DFT results

formula, symmetry, case, method, remark, result
subsurface interstitial N under the Ru(0001) surface, -, "the most weakly bound atom of an adsorbed layer of 10.5 N atoms/nm² (6 per cell), with the others left on the surface, most stable site 2.15 to 4.3 Å deep", r2SCAN+rVV10 on rescaled rev-vdW-DF2 geometries, "the same calculation in rev-vdW-DF2 missed its lab check on pure metals; reference state: metastable, as a structure with two adatoms bonded lies lower", energy relative to N on the surface 1.04 eV
the gas-phase dissociative electron attachment e⁻ + ZrCl4(SMe2) → ZrCl4⁻ + Me2S, -, -, ωB97M-V//ωB97X-D3(BJ), not checked against measurements, thermochemical threshold energy at 0 K -0.92 eV
amorphous HfO2 with 6.7 OH per nm², -, "F atom (bonded to Hf of the surface; accepting an H bond from O) of reacted HF (split into F (on Hf) and H (on O)), coverage 0.84 per nm²", r2SCAN ΔSCF on r2SCAN+rVV10 geometries, "its lab check passed, but had no case like this; one small patch, and a learned potential made the glass; other products may be lower", "core-level F 1s binding energy (from the vacuum level of the adsorbate-free surface, calibrated to one measured line) 688.76 eV"
elementary reaction Ta(CH3)2NCl2* + H* → Ta(CH3)NCl2* + CH4* on ε-TaN(10-11) with N termination, -, -, r2SCAN+rVV10//rev-vdW-DF2, "the same calculation in rev-vdW-DF2 missed its lab check; a lower path, on which other bonds change too, may exist; a much lower path may exist", activation barrier from the separately adsorbed reactants 1.89 eV
hydrogen-terminated silicon (110) surface with one H atom on each topmost Si, -, "reaction Si-H* + SiHCl3 → Si-SiHCl2* + HCl, 1.25 nm² cell, gas at 10 Pa", transition-state theory on ωB97M-V//r2SCAN+rVV10, r2SCAN+rVV10 missed its lab check on sticking probabilities; with estimated vibrations, "log10 of the net rate per site in s⁻¹, ignoring competing reactions (150 °C) -30.3; log10 of the net rate per site in s⁻¹, ignoring competing reactions (250 °C) -24.5; log10 of the net rate per site in s⁻¹, ignoring competing reactions (350 °C) -20.5; log10 of the net rate per site in s⁻¹, ignoring competing reactions (450 °C) -17.7"
the reaction AlCl4* → AlCl3* + Cl* on Al-terminated Al3Ta(110), -, -, RPBE//rev-vdW-DF2, -, activation barrier from the adsorbed reactant 0.03 eV
Si3 Ti5, P6_3/mcm, "Li impurity, rich limits set by the pure elements or spontaneous vacancies, ignoring other compounds", RPBE on r2SCAN geometries, not checked against measurements, "equilibrium activation energy of diffusion as an interstitial, from its most stable site (Ti-rich) 0.83 eV; equilibrium activation energy of diffusion as an interstitial, from its most stable site (Si-rich) 1.94 eV"
"a single Mo adatom at a close-packed step, with In in every second site of its edge, of Mo(110)", -, -, r2SCAN+rVV10, "the adatom is metastable, as it's lower once it enters or rearranges the surface; the slab's magnetism may be an artefact; the added element's arrangement is assumed", energy at the step's foot relative to the terrace -0.655 eV
"hydroxylated α-cristobalite SiO2(101) (single silanols, 4.9 OH/nm²)", -, "Mo atom (in C10H24MoN3; bonded to 3 N, and to O of the surface) of the adsorbed product of the step O-H* + Mo(NtBu)2(NMe2)2 → O-Mo(NtBu)2(NMe2)* + HNMe2, coverage 0.61 per nm²", r2SCAN ΔSCF on r2SCAN+rVV10 geometries, "its lab check passed, but had no case like this; its calibration, in a metal, may not carry over; the product may have lower forms; less sure for a transition metal in a compound", "core-level Mo 3d5/2 binding energy (from the vacuum level of the adsorbate-free surface, calibrated to one measured line) 236.14 eV"
second intermediate in the aqueous cleavage of the Al-O bond of Al(OH)2(H2O)-OSi(OH)3 (a cluster model of a silicate of Al) by two HF, -, "3 further explicit waters, etchant at 1 mol/L, its parts already together, a path on which the metal first binds the new group; at this point: with the bond whole and a new group other than water on the metal", ωB97M-V/SMD//B3LYP-D4, -, Al-O Wiberg bond order (bond to the leaving group) 0.47; intrinsic atomic orbital charge on the central Al 1.49 e; intrinsic atomic orbital charge on the leaving O -1.08 e
Al vacancy on Al-terminated L12 Al3Zr(110), -, "ideal cut, lowest-energy termination", r2SCAN + transition-state theory with r2SCAN vibrations, this method missed its lab check on pure metals' adatoms, "log10 of the defect's own diffusion coefficient in cm²/s at 300 °C (across [001]) -11.9; log10 of the surface mass-transport diffusivity δD in cm³/s at 100 °C (across [001], stoichiometric crystal) -30.5; log10 of the surface mass-transport diffusivity δD in cm³/s at 300 °C (across [001], stoichiometric crystal) -23.3; log10 of the surface mass-transport diffusivity δD in cm³/s at 400 °C (across [001], stoichiometric crystal) -21.4"
AgO, P42/mmc, -, r2SCAN + Boltzmann transport with electron-phonon scattering, this method missed its lab check on Hall coefficients for a constant mean free path, ordinary weak-field Hall coefficient at 295 K (negative if electron-like) (field along a) -1.99 ×10⁻¹⁰ m³/C; ordinary weak-field Hall coefficient at 295 K (negative if electron-like) (field along c) 1.22 ×10⁻¹⁰ m³/C; ordinary weak-field Hall coefficient at 295 K (negative if electron-like) (averaged over directions) -0.916 ×10⁻¹⁰ m³/C; phonon-limited Hall mobility at 295 K (from the means over directions) 0.86 cm²/(V s)
"In-Ga-Zn oxide (amorphous, 10:1:1 metal atomic ratio)", -, "O atom (bonded to 3 In and 1 Ga; 3.47 Å from the defect) at interstitial H (charge -1; as H on metal; nearest metals In at 1.8 Å, In at 2.1 Å, In at 2.9 Å, In at 2.9 Å and In at 3.2 Å)", HSE06 on r2SCAN geometries, such values missed their lab check; a learned potential made the glass; usually not the lowest form at this charge, quadrupole coupling C_Q of ¹⁷O 2.94 MHz
amorphous InGaZnO4 with a low mass density of 5.53 g cm⁻³, -, "Zn atom (bonded to 5 O; 2.50 Å from the defect) at an O vacancy (charge +2; the missing O was bonded to 2 In and 2 Zn; nearest metals In at 2.0 Å, Zn at 2.5 Å, In at 2.6 Å, Zn at 3.1 Å and Zn at 3.3 Å)", DFT-r2SCAN, "not checked against measurements; a learned potential made the glass; includes a lasting rearrangement of the glass; without the cell's charged background, about 0.2 eV higher per unit of positive charge; with the core hole its sign may differ", initial-state Zn 1s binding-energy shift (relative to its element's mean in the defect-free film) -0.22 eV; initial-state Zn 1s binding-energy shift (relative to the same atom without the defect) 0.05 eV
amorphous In-Ga-Zn oxide (In:Ga:Zn = 4:1:1), -, "In atom (with a share of the trapped electrons; neighbours O at 2.22, 2.26, 2.30, 2.34 and 2.35 Å; nearest metal Zn at 2.60 Å; 2.82 Å from the defect) at interstitial H (charge -1; as a hydroxyl; nearest metals Zn at 2.5 Å, In at 2.8 Å, In at 2.8 Å, Ga at 3.0 Å and Ga at 3.1 Å)", LAK on r2SCAN geometries, "such values missed their lab check, which had only other elements; a learned potential made the glass; it may ionize in a larger cell; metals trap two of the electrons, and in HSE06 such forms are almost never as stable as charge +1", quadrupole coupling C_Q of ¹¹⁵In -285 MHz; field-gradient asymmetry η 0.67
an isolated pair of neutral Sr and Sb atoms, -, "lowest electronic state found, head-on collision, by centre-of-mass energy", scalar-relativistic Hartree-Fock, not checked against measurements, distance of closest approach (at 1000 eV) 0.698 Å; distance of closest approach (at 3000 eV) 0.4896 Å
"a 3-atom Ir cluster on TiN(111), with a full layer of NH in the places of the next N", -, -, r2SCAN+rVV10, "an idealized termination; this method missed its lab check; reactions weren't searched for, so a lower one may exist", "energy of a form that breaks surface bonds, relative to the lowest intact form -1.89 eV"
(0001) face of 4H-SiC with a single hydrogen atom on every outermost silicon, -, "bis(ethylcyclopentadienyl)ruthenium adsorbed, 0.98 nm² cell, gas at 10 Pa", transition-state theory on ωB97M-V//r2SCAN+rVV10, not checked against measurements; crowded by its periodic images; on the hexagonally stacked one of this polytype's two terraces, "log10 of the equilibrium fractional coverage by the intact molecule, ignoring reactions (250 °C) -6.2"
the reaction cyclo[CH(CH2CH3)CH2CH2CH2CH2]* → cyclo[C(CH2CH3)CH2CH2CH2CH2]* + H* on Ir(111), -, -, r2SCAN+rVV10//rev-vdW-DF2, not checked against measurements, reaction energy (each species adsorbed separately) 0.01 eV
gas-phase ion-pair formation e⁻ + InMeF2 → InMeF⁺ + F⁻ + e⁻, -, -, CCSD(T)//ωB97X-D3(BJ), not checked against measurements, thermochemical threshold energy at 0 K 8.68 eV
"Ne/graphene (one Ne atom, pristine free-standing sheet)", -, -, RPBE-D3(0) on r2SCAN+rVV10 geometries, "r2SCAN+rVV10 missed its lab check on the few such cases measured; bonds of the sheet break open; partly strain, at r2SCAN+rVV10's lattice constant", energy relative to the free gas (at the transition state for passing through) 15.06 eV; barrier to pass through the sheet from its physisorption well 15.09 eV
Ti5CuSb3, P63/mcm, r2SCAN structure, r2SCAN + Boltzmann transport with a constant mean free path, not checked against measurements, "transverse orbital magnetoresistance Δρ/ρ (averaged over three axes, with field times mean free path at 100 T nm) 3.1 %; transverse orbital magnetoresistance Δρ/ρ (averaged over three axes, with field times mean free path at 1000 T nm) 63 %; longitudinal orbital magnetoresistance Δρ/ρ (averaged over three axes, with field times mean free path at 100 T nm) 1.3 %; longitudinal orbital magnetoresistance Δρ/ρ (averaged over three axes, with field times mean free path at 1000 T nm) 21 %"
"Br-covered NiAl(110) at a coverage of 8.7 Br atoms/nm², starting from the clean surface", -, "removal of one surface atom as NiBr2(g), 0.92 nm² cell", r2SCAN+rVV10, not checked against measurements; an upper bound, "removal energy (at the easiest site found, with any ligands taken from the surface) 4.23 eV"
association complex formed by SiH2Cl2 and AlCl3 in the gas phase before they exchange ligands to yield SiHCl3 and AlHCl2, -, singlet, ωB97X-D3(BJ), -, Si-H distance (bond that the reaction breaks) 1.47 Å; Si-H Mayer bond order (bond that the reaction breaks) 0.94; Al-Cl distance (bond that the reaction breaks) 2.11 Å; Al-Cl Mayer bond order (bond that the reaction breaks) 1.11; Si-Cl distance (bond that the reaction forms) 3.27 Å; Si-Cl Mayer bond order (bond that the reaction forms) 0.08
In4 K1, I4/mmm, r2SCAN structure, r2SCAN+SOC + Boltzmann transport with a constant mean free path, the same calculation in r2SCAN missed its lab check; the mean Hall coefficient's sign depends on the scattering that is assumed; so anisotropic that a polycrystal's value can lie far from the mean, apparent carrier density from the size of the mean Hall coefficient at 295 K 2.52 ×10²² cm⁻³; Hall mobility at 295 K per nm of mean free path 1.04 cm²/(V s)
interstitial H atom close to the interface of HfO2/SiO2 with Si0.5Ge0.5(001) pseudomorphically strained to Si, -, "6.7 Å into the Si0.5Ge0.5 from interface 1, the upper (001) face of Si0.5Ge0.5 against SiO2, bonded to 1 Ge + 1 Si at charge +1, bonded to 1 Si at charge -1", TASK, one site in one model; one charge is only metastable; the same calculation in HSE06 missed its lab check, transition level above valence band of Si0.5Ge0.5 (0/-1) -0.06 eV
gaseous Zr(OEt), -, name: ethoxozirconium, B2GP-PLYP-D3(BJ)//ωB97X-D3(BJ), not checked against measurements; spin-contaminated, vertical ionization energy 5.87 eV; adiabatic ionization energy 5.82 eV; vertical electron affinity 0.09 eV; adiabatic electron affinity 0.22 eV; anion vertical detachment energy 0.37 eV
Al1 N1, P6_3mc, "c-type screw dislocation threading along [0001], Burgers vector [0001], line along [0001], core structure: double 6 ring, with bonds between like atoms, dipole array with cores 19 Å apart", DFT-r2SCAN, not checked against measurements, core energy (core radius b) 3.610 eV/Å; line energy (core and elastic parts) 4.691 eV/Å; prelogarithmic elastic factor 1.522 eV/Å; excess volume per unit length -0.9 Å³/Å
bulk solid Ti(C5H5)Cl3, -, "molecular crystal, space group P21/m, 2 formula units per primitive cell", rev-vdW-DF2, -, density 1.828 g/cm³; lattice constant along the unique axis 10.403 Å; lowest optical phonon wavenumber at Γ 19 cm-1
gas-phase dissociative electron attachment e⁻ + Ge(vinyl)2 → Ge(vinyl)⁻ + C2H3, -, -, r2SCAN-D4//ωB97X-D3(BJ), not checked against measurements, thermochemical threshold energy at 0 K 1.76 eV
the gas-phase dissociative ionization e⁻ + Ru(dmbd)(CO)2 → Ru(dmbd)(CO)⁺ + CO + 2 e⁻, -, "dmbd: 2,3-dimethylbutadiene", B2GP-PLYP-D3(BJ)//ωB97X-D3(BJ), not checked against measurements, thermochemical threshold energy at 0 K 8.97 eV
sixth transition state in the aqueous cleavage of the Si-N bond of Si(NH2)2F-NHSiH3 (a cluster model of silicon nitride) by H3PO4, -, "4 further explicit waters, etchant at 1 mol/L, associative path; at this point: Si-N breaks", B3LYP-D4/C-PCM, -, Si-N distance (bond to the leaving group) 2.975 Å; magnitude of the imaginary frequency 63 cm-1